Computed values

[PBEsol] CoCu2Al3 in C2/m, no. 12: density of states within about 0.4 eV of the Fermi level = 0.382 states/eV per atom, highest zone-centre vibration of the computed cell = 352.5 cm⁻¹
[r2SCAN] Ba4Mg2PtAuSn4 in Imm2, no. 44: density of states within about 0.4 eV of the Fermi level = 0.670 states/eV per atom